| formula | case | theory | remark | mean Born effective charge of Tb [e] | mean Born effective charge of Zr [e] | mean Born effective charge of O [e] |
|---|---|---|---|---|---|---|
| tetragonal (P42/nmc) ZrO2 with Tb on 18.8% of the cation sites and compensating vacancies on 4.69% of the O sites | stress-free, one quasi-random Zr26Tb6O61 cell | r2SCAN+rVV10 | the tetragonal cell is distorted, and is tetragonal only on average; nearer to cubic than to tetragonal | 4.03 | 5.37 | -2.68 |
| ZrO₂:Tb (12.5 cat%) in the monoclinic P21/c phase with compensating V_O on 3.12% of sites | zero pressure, one Zr₂₈Tb₄O₆₂ SQS | r2SCAN+rVV10 | - | 3.99 | 5.24 | -2.62 |